First-principles data

We ran SevenNet-0 (machine-learned potential) on the (10-10) surface of PdNiSn2 [P-3m1] (10.4 Å film) and found that its surface energy γ is 0.7 J/m2. When the (110) Ti$_2$NbRh$_3$ surface [P4/mmm] (6.2 Å thick layer) is calculated with HSEsol+SOC (remark: doubtful: it includes the strain energy of another functional's geometry), the surface energy γ is 2.3 J/m2. When the (11$\bar{2}$0) Cs$_2$K$_2$HgSb$_2$ surface [R$\bar{3}$m] (12.2 Å thick layer) is calculated with HISS (remark: doubtful: it includes the strain energy of another functional's geometry), the surface energy γ is 0.2 J/m2. We ran r2SCAN meta-GGA on the (100) Ti$_2$Ni$_2$Al surface [P4/mbm] (13.4 Å thick layer) and found that its surface energy γ is 2.5 J/m2. When the (101) WMo$_4$Si$_3$ surface [I4/mcm] (10.9 Å thick layer) is calculated with HSE06 hybrid DFT (remark: doubtful: it includes the strain energy of another functional's geometry), the surface energy γ is 2.5 J/m2. We ran WC on the (110) TaRuAu surface [I4mm] (7.0 Å thick layer) (remark: doubtful: it includes the strain energy of another functional's geometry) and found that its surface energy γ is 2.0 J/m2. We ran r2SCAN meta-GGA on the (001) TiNbSi$_4$ surface [C2/m] (7.2 Å thick layer) and found that its surface energy γ is 1.6 J/m2. We ran DFT-LDA on the (11$\bar{2}$0) CsNaCd$_2$Sb$_2$ surface [P$\bar{3}$m1] (7.3 Å thick layer) (remark: doubtful: it includes the strain energy of another functional's geometry) and found that its surface energy γ is 0.4 J/m2. When the (10$\bar{1}$0) Hf$_2$AlN MAX phase surface [P6$_3$/mmc] (13.7 Å thick layer) is calculated with HSE06 hybrid DFT (remark: doubtful: it includes the strain energy of another functional's geometry), the surface energy γ is 2.6 J/m2. We ran EAM (force field) on the (0001) surface of Ag6Al [R-3] (7.0 Å film) and found that its surface energy γ is 0.9 J/m2. We ran rVV10+SOC on the (001) α-UB$_2$C surface (12.2 Å thick layer) (remark: doubtful: it includes the strain energy of another functional's geometry) and found that its surface energy γ is 3.2 J/m2. We ran r2SCAN+SOC on the (101) YCu$_4$Al$_2$ surface [I4/mmm] (7.9 Å thick layer) (remark: doubtful: it includes the strain energy of another functional's geometry) and found that its surface energy γ is 1.6 J/m2. When the (110) RuCoGaGe surface [F$\bar{4}$3m] (10.4 Å thick layer) is calculated with HSEsol (remark: doubtful: it includes the strain energy of another functional's geometry), the surface energy γ is 1.6 J/m2. We ran DFT (PBEsol) on the (10-10) surface of Ca6PdBi2 [P-62m] (7.2 Å film) and found that its surface energy γ is 0.6 J/m2. We ran r2SCAN meta-GGA on the (100) Zr$_3$CP surface [Cmcm] (6.9 Å thick layer) and found that its surface energy γ is 2.5 J/m2. When the (110) surface of MgLaSi2 [I41/amd] (6.0 Å film) is calculated with MACE-MPA-0 (machine-learned potential), the surface energy γ is 1.0 J/m2.